Relaxed structures from a DFT study of interstitial H near the interface of ZrO2/SiO2 on Si(001)

They can include metastable forms and reference structures, such as a clean host or a free molecule. Learned potentials proposed many of the starting structures, and made any amorphous part.

A periodic cell (H9O260Si244Zr66, charge -1), relaxed in HSE06:
579
Lattice="10.8885 10.8885 0 -10.8885 10.8885 0 1.0815 -0.3679 38.1182" pbc="T T T"
O -8.029 13.606 0.191
O 2.85 13.601 0.179
O -2.571 18.987 0.233
O -2.563 8.103 0.268
Si -1.417 9.252 0.32
Si -6.852 14.731 0.309
Si 4.024 14.727 0.314
Si -1.432 20.143 0.278
Si 1.601 1.716 0.441
Si 2.024 7.048 0.367
Si -6.783 9.37 0.449
Si 1.592 12.595 0.416
Si 1.998 17.925 0.393
Si -3.676 6.956 0.54
Si 4.116 9.393 0.456
Si -3.693 17.847 0.503
Si -1.712 3.561 0.639
Si -3.383 12.67 0.605
Si 7.502 12.671 0.584
Si -1.713 14.448 0.637
Si 0.259 8.124 1.57
Si -8.057 10.929 1.641
Si 2.827 10.937 1.645
Si 0.24 19.027 1.563
Si 3.025 5.455 1.729
Si 8.478 10.894 1.73
Si -5.216 13.659 1.686
Si 5.671 13.657 1.678
Si 3.018 16.336 1.742
Si -2.571 5.367 1.839
Si -5.255 8.178 1.774
Si 5.637 8.181 1.768
Si -2.409 10.894 1.751
Si -2.584 16.263 1.815
Si 0.102 2.749 1.873
Si 0.102 13.63 1.863
Si -1.093 6.779 3.023
Si -9.363 9.523 3.014
Si 1.533 9.521 3.02
Si -6.618 12.255 2.999
Si 4.27 12.26 3.001
Si -1.106 17.673 3.01
Si 1.558 4.151 3.081
Si -6.552 6.787 3.148
Si 4.339 6.791 3.143
Si -3.859 9.558 3.074
Si 7.034 9.561 3.066
Si 1.554 15.029 3.084
Si -1.108 1.281 3.207
Si -3.967 4.091 3.183
Si -1.103 12.173 3.215
Si -3.965 14.988 3.178
Si -7.981 8.181 4.402
Si -2.482 8.152 4.391
Si 2.914 8.181 4.408
Si -5.262 10.905 4.406
Si 5.629 10.906 4.403
Si -7.963 13.619 4.392
Si 2.927 13.62 4.399
Si -2.484 19.044 4.388
Si -2.541 2.694 4.457
Si 0.217 5.474 4.465
Si -10.634 10.826 4.509
Si 0.257 10.823 4.514
Si -2.54 13.59 4.455
Si 0.208 16.366 4.453
Si -5.249 5.455 4.556
Si -5.249 16.346 4.553
Si -1.158 4.079 5.792
Si 4.248 4.071 5.817
Si -3.833 6.824 5.822
Si 1.569 6.834 5.8
Si -6.609 9.533 5.778
Si -1.154 9.487 5.814
Si 4.287 9.535 5.781
Si -3.909 12.244 5.796
Si 1.605 12.249 5.805
Si 6.981 12.241 5.8
Si -9.286 12.251 5.801
Si -1.159 14.973 5.79
Si 4.249 14.961 5.825
Si -3.834 17.716 5.819
Si 1.564 17.725 5.793
Si -1.151 20.378 5.81
Si 0.212 2.717 7.15
Si -2.53 10.878 7.129
Si 8.366 10.877 7.131
Si 0.21 13.61 7.146
Si -2.498 5.438 7.183
Si 2.91 5.462 7.154
Si 0.205 8.147 7.183
Si -5.232 8.182 7.152
Si 5.662 8.183 7.155
Si -7.942 10.898 7.176
Si 2.952 10.898 7.179
Si -5.256 13.608 7.154
Si 5.638 13.609 7.16
Si -2.499 16.331 7.181
Si 2.907 16.357 7.151
Si 0.206 19.04 7.181
Si -1.173 1.355 8.496
Si -3.889 4.075 8.52
Si 1.56 4.104 8.507
Si -6.598 6.805 8.509
Si 4.294 6.801 8.506
Si -9.321 9.524 8.518
Si -3.869 9.541 8.516
Si 1.571 9.519 8.513
Si 7.033 9.537 8.516
Si -1.178 12.244 8.486
Si -6.58 12.257 8.54
Si 4.314 12.26 8.543
Si -3.896 14.963 8.509
Si 1.556 15.001 8.501
Si -1.148 6.798 8.555
Si -1.146 17.691 8.55
Si 0.165 10.861 9.835
Si 2.95 13.675 9.847
Si 2.951 2.774 9.855
Si -5.243 5.442 9.88
Si 0.211 5.432 9.902
Si 5.646 5.439 9.878
Si -7.939 8.177 9.88
Si -2.532 8.171 9.891
Si 2.953 8.172 9.875
Si 8.37 8.17 9.898
Si -5.204 10.902 9.89
Si 5.702 10.903 9.881
Si 11.056 10.864 9.852
Si -2.551 13.588 9.864
Si 8.351 13.592 9.879
Si 0.207 16.328 9.9
Si 1.56 1.375 11.099
Si 1.556 12.266 11.07
Si -1.198 4.083 11.223
Si -3.909 6.816 11.24
Si 1.586 6.81 11.233
Si 6.99 6.807 11.234
Si -6.54 9.526 11.229
Si 4.368 9.521 11.207
Si -1.216 14.972 11.197
Si 1.582 17.705 11.237
Si 4.314 4.097 11.286
Si -1.19 9.534 11.269
Si 9.706 9.533 11.288
Si -3.872 12.241 11.301
Si 7.026 12.24 11.305
Si 4.309 14.993 11.289
Si -7.929 10.968 12.434
Si 2.983 10.98 12.382
Si 0.156 13.538 12.421
Si 0.183 2.657 12.466
Si -2.549 5.473 12.591
Si 2.968 5.507 12.625
Si 0.213 8.17 12.577
Si -2.555 16.342 12.593
Si 2.96 16.404 12.63
Si 0.219 19.056 12.603
Si -5.217 8.169 12.669
Si 5.692 8.168 12.653
Si -2.567 10.84 12.704
Si 8.33 10.846 12.719
Si -5.215 13.615 12.678
Si 5.671 13.614 12.669
Si 1.538 4.048 13.75
Si 1.681 9.608 13.698
Si 1.509 14.92 13.694
Si -9.229 9.6 13.78
Si -1.118 12.215 13.918
Si 4.27 12.198 13.937
Si 9.785 12.212 13.946
Si -1.163 17.697 13.947
Si -1.16 6.831 13.954
Si -6.616 12.207 13.951
Si 7.005 15.015 14.023
Si -6.651 6.917 14.099
Si 4.269 6.897 14.065
Si -3.877 15.003 14.051
Si -3.885 9.476 14.173
Si 7.007 9.471 14.174
Si 2.625 2.521 15.116
Si 0.039 5.194 15.09
Si 0.555 11.065 15.105
Si 2.596 13.402 15.058
Si 0.039 16.053 15.072
Si 0.552 0.186 15.196
Si -2.172 2.981 15.185
Si 3.273 8.758 15.177
Si -5.783 10.413 15.247
Si 5.085 10.39 15.233
Si -2.172 13.84 15.219
Si -5.038 5.748 15.344
Si -7.606 8.801 15.263
Si 5.863 5.75 15.366
Si -2.654 7.846 15.506
Si 8.25 7.839 15.497
O 1.557 1.395 15.614
O 1.55 12.265 15.601
O -1.064 4.099 15.664
O -1.052 14.958 15.672
O -3.832 6.759 15.761
O 7.066 6.764 15.792
H 0.795 5.818 16.196
H 0.836 16.674 16.15
O 0.249 10.169 16.443
O 3.013 14.282 16.359
O 3.047 3.288 16.479
O 8.151 13.111 16.508
O 2.448 8.597 16.611
H -5.499 10.842 16.646
H 5.348 10.812 16.638
O -2.723 13.079 16.553
O 0.32 21.166 16.608
O -8.356 8.745 16.748
O 5.17 5.363 16.783
O 5.176 16.248 16.769
O -2.03 8.077 17.015
O -1.955 18.982 16.972
Si 1.233 9.315 17.429
Si 1.3 20.304 17.597
Si 2.579 14.306 17.917
Si 2.571 3.394 18.025
Si 7.886 13.585 18.032
O -4.426 14.368 17.994
O 6.482 14.388 18.008
O -0.819 16.821 18.014
O 1.065 4.037 18.101
O -0.902 5.92 18.091
Si -3.006 13.593 18.067
O 1.076 14.919 18.091
O 0.325 8.217 18.174
Si -5.556 15.506 18.204
Si 5.337 15.508 18.189
Si -1.065 18.407 18.221
O 0.373 19.144 18.224
Si -1.124 7.514 18.254
O 2.616 12.789 18.427
O -1.646 3.464 18.503
O 1.884 10.279 18.53
O -1.656 14.399 18.489
O 3.83 15.07 18.632
O 2.579 1.939 18.692
O 3.828 4.205 18.678
Si -0.393 4.498 18.705
Si -0.38 15.404 18.677
O -8.972 10.314 18.788
O 7.563 12.306 18.927
O -3.296 12.374 19.058
O 5.965 5.535 19.375
O -4.952 5.554 19.363
Si 2.005 11.646 19.362
O -1.81 7.842 19.71
Si -8.881 11.682 19.667
O -1.806 18.639 19.657
O 0.537 12.186 19.839
O 6.659 10.079 20.014
O 0.506 1.269 20.084
O -4.196 10.118 20.081
O -0.16 4.689 20.279
Si 7.502 11.436 20.273
O -0.177 15.596 20.256
Si -3.295 11.453 20.378
O -1.708 11.124 20.626
O 2.93 11.412 20.646
O 9.061 11.167 20.654
Si -4.48 5.228 20.886
Si -4.508 16.065 20.91
O -7.989 11.517 20.993
O -3.029 4.587 21.143
Si -0.403 11.92 21.115
O -3.062 15.396 21.148
Si -0.558 1.047 21.259
Si -1.688 8.054 21.321
Zr 6.012 8.747 21.333
Si -1.596 18.863 21.261
Zr -4.925 8.863 21.409
O -5.636 15.065 21.531
O 5.341 15.068 21.544
O 6.377 6.645 21.604
O -4.51 6.707 21.561
O 4.113 8.294 21.607
O 6.917 12.204 21.572
O -0.417 19.828 21.615
O -3.793 12.126 21.742
O 3.26 5.843 21.754
O -0.572 9.036 21.809
O 3.289 16.635 21.825
Zr -1.143 4.501 21.926
Zr -1.175 15.365 21.889
O -6.753 8.245 21.97
O 7.95 8.512 22.047
O -0.798 13.267 21.981
O -0.924 2.43 22.094
O -1.555 6.633 22.13
O -3.048 8.616 22.113
O -1.474 17.454 22.112
O 1.6 7.807 22.25
O 2.927 14.021 22.174
O 2.849 3.219 22.312
Si 3.877 4.458 22.306
O 0.506 11.226 22.29
Si 3.949 15.243 22.304
O 1.574 18.55 22.308
Si 3.1 7.323 22.404
O 10.947 11.16 22.537
Zr 2.768 11.922 22.538
Si 3.048 18.07 22.514
O -5.563 10.351 22.674
O 5.817 9.964 22.852
Zr -7.707 11.968 22.925
O 0.397 15.651 23.244
Zr 0.71 20.108 23.244
O 0.415 4.842 23.267
Zr 0.72 9.247 23.27
Zr -3.3 6.736 23.426
Zr 7.616 6.748 23.431
O -8.3 9.981 23.426
O 2.618 10.045 23.498
Zr 6.633 11.795 23.471
Zr -4.35 11.815 23.647
O 4.468 11.898 23.587
O -5.998 12.901 23.718
O 1.543 12.828 23.849
O 1.597 1.823 23.853
O 3.834 4.728 23.944
O -4.422 16.007 23.857
O -2.022 4.89 24.003
O -4.415 5.163 23.951
O 3.918 15.388 23.969
O -2.03 15.81 24.02
O 3.469 7.387 24.051
Zr -0.461 12.539 24.091
O -2.499 12.983 24.087
Zr -0.454 1.508 24.198
O -4.991 7.694 24.15
O 3.391 18.073 24.166
Zr 1.894 3.842 24.28
O 6.032 7.712 24.288
Zr -6.443 9.246 24.271
O 8.398 12.741 24.342
Zr 1.877 14.775 24.299
Zr 4.438 9.679 24.438
O 6.033 13.467 24.359
O 0.598 7.862 24.818
O -0.226 10.704 24.812
Zr -0.439 16.912 24.837
O 0.623 18.715 24.801
Zr -0.445 6.025 24.868
O -2.117 7.455 24.896
O 10.686 10.571 24.933
O -2.04 18.373 24.878
Zr 5.079 6.057 25.045
O -4.617 10.174 24.964
Zr -3.391 14.601 25.088
Zr 7.501 14.604 25.084
Zr 5.047 16.859 25.155
O 6.226 10.67 25.295
O -7.128 11.246 25.257
O 0.134 3.117 25.395
O 0.102 14.001 25.417
O 1.415 5.517 25.583
O 1.414 16.371 25.562
O -4.309 12.577 25.681
Zr 4.513 13.076 25.688
O 3.717 11.158 25.777
O -5.28 14.956 25.945
O 2.742 3.024 26.009
O 2.731 13.888 26.002
Zr 2.189 7.347 26.113
O -7.176 8.751 26.149
Zr -6.276 13.141 26.115
O 3.74 8.734 26.215
O 5.598 15.01 26.19
Zr 2.145 18.202 26.188
O 6.84 6.122 26.383
O -4.165 6.335 26.46
O 3.788 6.052 26.622
O -2.208 9.742 26.619
O -1.113 5.959 26.727
O -1.045 16.841 26.714
O 3.747 16.933 26.679
O 8.552 9.765 26.765
Zr -4.025 10.639 26.844
Zr 8.364 7.549 26.875
Zr -2.559 7.597 26.917
Zr -0.303 10.466 26.926
Zr 10.459 10.368 26.974
O -2.881 14.545 27.014
O 1.501 0.779 27.052
O -0.926 1.444 27.149
O -2.972 3.587 27.054
O 1.311 9.1 27.115
Zr -7.851 10.443 27.051
O -0.921 12.36 27.142
O 1.282 20.007 27.054
O 1.525 11.642 27.196
Zr 0.949 2.694 27.263
Zr 6.641 10.499 27.257
Zr 0.985 13.579 27.301
Zr 3.038 10.263 27.418
O 5.309 12.36 27.376
O -6.07 11.554 27.541
O 6.647 8.48 27.649
O -4.317 8.842 27.741
Zr -4.361 15.659 27.921
Zr -4.382 4.924 28.002
O -0.882 18.807 28.142
O 1.916 6.898 28.221
O -0.928 7.877 28.203
O -5.867 14.127 28.191
O 1.884 17.751 28.224
O -3.53 11.923 28.338
O -0.488 3.885 28.359
O -0.491 14.788 28.361
O 2.29 3.706 28.458
Zr -1.974 13.349 28.545
O 2.267 14.655 28.474
Zr 3.249 5.457 28.562
O 4.871 9.937 28.594
O 7.397 11.819 28.6
Zr 8.906 13.312 28.555
O -2.859 6.159 28.691
Zr 3.409 16.377 28.7
O -2.849 16.962 28.671
O 4.912 14.787 28.797
Zr -0.947 5.817 28.925
Zr -0.916 16.73 28.885
O 5.182 6.142 28.978
O -5.681 6.498 28.987
O -8.058 9.642 29.043
O -0.361 10.347 29.015
O 10.619 10.326 29.072
Zr 0.713 8.513 29.238
Zr 0.854 19.389 29.151
Zr 5.679 12.92 29.34
Zr 5.733 8.057 29.384
O 2.451 9.785 29.4
Zr -5.214 12.587 29.377
O -3.622 14.278 29.544
O 0.91 1.853 29.558
Zr -5.066 8.349 29.58
O 0.849 12.795 29.576
O 7.341 14.341 29.558
O 3.748 12.42 29.833
O -5.442 10.478 29.931
O -7.145 12.349 30.046
O 0.166 6.874 30.314
O 0.152 17.842 30.288
Zr 2.371 2.911 30.38
Zr 2.34 13.842 30.357
O 2.953 5.039 30.495
O 7.316 8.277 30.457
H 5.633 11.186 30.529
O -1.688 12.72 30.46
O 9.297 12.794 30.491
O -3.474 8.178 30.614
O 2.826 15.998 30.561
Zr -7.304 10.325 30.715
Zr 3.801 10.478 30.665
Zr -0.033 11.369 30.774
Zr 10.883 11.374 30.783
O -1.356 15.495 30.942
O -1.327 4.646 30.963
O 4.597 8.61 31.001
O -6.446 8.472 31.109
O 0.545 9.337 31.15
O 0.966 20.246 31.071
O -5.06 13.384 31.422
O 5.846 13.577 31.451
Zr -2.991 14.112 31.556
Zr 7.926 14.16 31.593
O 2.02 11.746 31.712
O 1.968 0.865 31.809
O 1.087 3.685 31.832
O 1.043 14.559 31.866
Si 7.674 8.445 32.019
Si -0.279 4.476 32.165
Si -3.173 8.405 32.179
Si -0.326 15.364 32.162
O 3.512 3.365 32.269
O -3.74 4.991 32.322
O 3.473 14.27 32.266
O -3.805 15.82 32.251
O -1.744 18.795 32.286
Zr 0.247 18.766 32.307
O 2.454 7.227 32.353
Zr 0.211 7.832 32.402
O -1.759 7.767 32.512
O -3.336 9.97 32.501
O 7.426 9.973 32.466
O 9.855 10.969 32.475
O 2.402 18.093 32.464
Zr 2.555 5.188 32.604
O -0.966 11.142 32.558
Zr 2.472 16.065 32.648
Si -6.049 13.475 32.711
Si 4.834 13.548 32.705
O 0.384 5.78 32.836
O 3.252 9.864 32.811
O -3.121 12.619 32.849
O 7.795 12.609 32.81
O 0.311 16.702 32.794
O 6.521 7.594 32.879
O -7.683 9.839 32.913
O -4.39 7.633 33.013
O 4.298 12.028 33.006
O 4.756 5.958 33.106
Zr 4.096 7.979 33.078
Si 8.375 11.138 33.095
Si -2.459 11.185 33.144
Si 2.784 11.386 33.116
O -6.618 12.004 33.115
Zr -6.822 7.945 33.166
Si -8.129 11.366 33.195
O 4.765 16.836 33.18
O -1.07 3.57 33.29
Si -4.484 5.971 33.328
Si 6.401 5.957 33.253
O -1.112 14.472 33.3
O -5.455 14.197 34.053
O 5.418 14.222 34.068
O 0.269 19.591 34.123
O 0.296 8.728 34.173
O 1.964 11.688 34.443
O 1.931 0.785 34.514
O 2.481 5.245 34.571
O 2.411 16.103 34.618
O 8.218 10.953 34.721
O -3.694 16.748 34.678
O -3.691 5.868 34.753
O -2.644 10.966 34.76
Si -0.883 3.425 34.94
O 3.452 7.653 34.948
Si -0.899 14.315 34.943
O 3.409 18.507 35.033
O 0.638 2.881 35.316
O 0.623 13.746 35.298
O -1.636 18.341 35.449
O -1.252 4.889 35.505
O -1.592 7.442 35.51
O -2.086 13.388 35.492
O 3.489 13.413 35.542
O 8.816 13.371 35.457
O -1.263 15.785 35.506
O 3.489 2.536 35.555
Si 2.497 6.488 35.597
Si -0.109 8.133 35.603
Si 1.965 12.817 35.618
Si -5.776 13.683 35.576
Si 5.108 13.687 35.582
Si 2.431 17.349 35.64
Si -0.147 19.02 35.559
Si 1.967 1.942 35.652
Si -2.387 6.047 35.705
Si 7.811 12.127 35.747
O -4.689 12.466 35.742
O 6.204 12.474 35.725
Si -2.41 16.939 35.664
Si -3.08 12.135 35.778
O 0.995 7.002 35.934
O 0.93 17.881 35.943
O -5.454 14.681 36.831
O 5.426 14.682 36.838
O -0.102 20.101 36.806
O -0.063 9.205 36.851
O 1.885 1.236 37.112
O 2.937 5.92 37.06
O 1.889 12.101 37.076
O 2.853 16.777 37.107
O -3.004 5.972 37.206
O -3.042 16.884 37.163
O -2.748 11.666 37.28
O 8.15 11.668 37.252
H -0.152 3.633 37.434
H -5.055 9.571 37.356
H 5.851 9.604 37.371
H -0.152 14.503 37.426
O -6.788 7.872 38.103
O 4.108 7.905 38.096
